PBEsol ΔSCF on r2SCAN+rVV10 geometries gives a surface O atom (bonded to Si, and to Si of the adsorbate; 0.1 Å above the adsorbate-free surface's top heavy atom) beside the adsorbed product of the step O-SiMe2(NMe2)* + H → O-SiMe2* + HNMe2 (earlier: SiMe2(NMe2)2 binds at O-H and loses NMe2 as HNMe2) on α-cristobalite SiO<sub>2</sub>(101) with 4.9 Q³ silanols/nm² (adsorption density 0.61 nm⁻²) (remark: its lab check passed, but had no case like this; the product may have lower forms) an O 1s binding energy (referenced to the vacuum level of the adsorbate-free surface, calibrated to one measured line) of 537.74 eV and an O 1s CLS relative to the substrate component of -0.21 eV.